crystal; symmetry; functional; average interband ε₂ between 800 and 2500 nm
V3C; Cmcm, orthorhombic; r²SCAN; 40
VRh2Pt; Ama2, orthorhombic; r²SCAN; 54
Sc6Ru5Al; Immm, orthorhombic; r²SCAN; 43
CrB-type SrGe; Cmcm; r²SCAN; 7.9
Zr2Ni2Sn; P4/mbm; r²SCAN; 34
Zr2MoGa; P4/mmm, tetragonal; r²SCAN; 30
Cu5ZnIn2; P4/mmm, tetragonal; r²SCAN; 3.5
Sc3RuSi3; C2/m, monoclinic; r²SCAN; 31
Mo3RuBe8; P3m1, trigonal; r²SCAN; 49
La2CuAl6Si4; R-3m; r²SCAN; 18
La6Ru2Pd; C2/m, monoclinic; r²SCAN; 27
Mg3Cu2; P-3m1; r²SCAN; 21